Calculated properties

## a-InGaZnO₄, O atom (bonded to 2 In and 2 Ga; 3.54 Å from the defect) at interstitial H (charge -1; as a hydroxyl; nearest metals Ga at 2.5 Å, Ga at 2.7 Å, In at 2.7 Å, Zn at 2.7 Å and Ga at 2.8 Å)
LAK on r2SCAN geometries results
remark: such values missed their lab check; a learned potential made the glass; it may ionize in a larger cell; metals trap two of the electrons, and in HSE06 such forms are almost never as stable as charge +1; includes a lasting rearrangement of the glass
¹⁷O NMR quadrupolar coupling parameter C_Q: 2.62 MHz